DFT results

Sm3ErO6 (21-34) (space group R-3)
functional: r2SCAN meta-GGA
remark: about 0.3 eV less on a face of like energy; 4f levels left out
semi-local DFT electron affinity (EA): 0.57 eV
ionisation potential from a semi-local functional: 5.16 eV

2H-SrNiO3 (10-10)
functional: r²SCAN+U+rVV10
remark: the crystal distorts in a learned potential
semi-local DFT electron affinity (EA): 2.95 eV
ionisation potential from a semi-local functional: 4.69 eV

Cd2TeBr3 (10-2) (space group P21/c)
functional: r²SCAN+rVV10
semi-local DFT electron affinity (EA): 4.43 eV
ionisation potential from a semi-local functional: 6.90 eV

orthorhombic perovskite LaScO3 (100)
functional: r2SCAN meta-GGA
semi-local DFT electron affinity (EA): 1.69 eV
ionisation potential from a semi-local functional: 6.19 eV

monoclinic Cu2SiS3 (010) (space group Cc)
functional: r²SCAN+rVV10
semi-local DFT electron affinity (EA): 3.70 eV
ionisation potential from a semi-local functional: 5.37 eV

Y3Si6N11 (space group P4bm), (110) surface
functional: r2SCAN meta-GGA
remark: a learned potential puts a cut that couldn't be used 0.46 J/m² lower
semi-local DFT electron affinity (EA): 0.36 eV
ionisation potential from a semi-local functional: 3.89 eV

Ag2HgSnS4 (space group Pmn21), (010) surface
functional: r²SCAN+rVV10
semi-local DFT electron affinity (EA): 5.17 eV
ionisation potential from a semi-local functional: 5.60 eV

SrZrO3 (11-20) (space group R3m)
functional: r²SCAN+rVV10
remark: the crystal distorts in a learned potential
semi-local DFT electron affinity (EA): 2.25 eV
ionisation potential from a semi-local functional: 6.25 eV

Sc6ReO12 (0001) (space group R-3)
functional: r²SCAN+rVV10
semi-local DFT electron affinity (EA): 4.09 eV
ionisation potential from a semi-local functional: 4.66 eV

Hf7ZrO16 (101) (space group I-4m2)
functional: r2SCAN meta-GGA
remark: about 0.6 eV more on a face of like energy
semi-local DFT electron affinity (EA): 2.48 eV
ionisation potential from a semi-local functional: 7.58 eV

CaB2C6 (010) (space group Fmm2)
functional: r2SCAN meta-GGA
semi-local DFT electron affinity (EA): 1.73 eV
ionisation potential from a semi-local functional: 2.48 eV

Sr2MgTeO6 (space group C2/m), (110) surface
functional: r2SCAN meta-GGA
remark: about 2.2 eV more on a face of like energy
semi-local DFT electron affinity (EA): 1.16 eV
ionisation potential from a semi-local functional: 4.69 eV